| formula | symmetry | method | result |
|---|---|---|---|
| CaAuSb | P63mc, #186 | DFT-r2SCAN | net magnetization 0.00 μB per atom |
| Mg5SiSb2 | R-3m, #166 | r2SCAN+rVV10 | crystal density 3.39 g/cm^3; E_hull (compound itself excluded from the hull) 4 meV per atom; cohesive energy 2.81 eV/atom |
| HfTe3 | Cmcm | r2SCAN, for the best-conducting or the mean polarisation | lowest plasmon excitation energy (polarization-averaged or polarized along the best-conducting direction) 17.96 eV |
| NaLu(SeO4)2 | C2/m, #12 | DFT-HSE06 | calculated minimum direct band gap 5.85 eV; crystal density 4.27 g/cm^3; E_hull (compound itself excluded from the hull) 13 meV per atom |
| LaCu6P2 | P4/mmm, #123 | DFT-r2SCAN | elastic shear modulus 42 GPa; E 112 GPa |
| YCd2SbO6 | R3, #146 | DFT-r2SCAN | ΔE_f -2.09 eV/atom |
| BaPd2Bi2 | P4/nmm, #129 | DFT-PBEsol | V/N 25.7 Å³/atom |
| Li3PdSi | R3m, #160 | phonons alone in PBEsol, at 300 K | electron λ_mfp(300 K) 14.5 nm |
| SnMoO4 | P213, #198 | r2SCAN+rVV10 | ΔE_f -1.93 eV/atom |
| K2Sn2Ge2O7 | P-3m1 | DFT-HSE06 | calculated energy band gap 3.31 eV |
| CaSn3GeTe5 | Cm, #8 | r2SCAN+rVV10 | CBM effective mass 0.20 m₀ |
| Y2SnSe | R-3m, #166 | DFT-r2SCAN | ΔE_f -1.45 eV/atom |
| Gd2SbO4Br | P4/mmm, #123 | r2SCAN+rVV10 | net magnetization 0.00 μB per atom |
| TcH | R-3m, #166 | DFT-r2SCAN | crystal density 10.26 g/cm^3; E_hull (compound itself excluded from the hull) 24 meV per atom; cohesive energy 4.35 eV/atom; density of states at the Fermi level 0.29 per eV per atom |
| Sc2TiPt3 | Immm, #71 | DFT-PBEsol | ΔE_f -1.12 eV/atom |
| Ba2RuH6 | Fm-3m, #225 | DD-r2SCANH with spin-orbit coupling | calculated energy band gap 4.04 eV |